delafossite CuScO2 (R-3m) was studied in RPA@r2SCAN, where its ΔEf equals -2.64 eV per atom.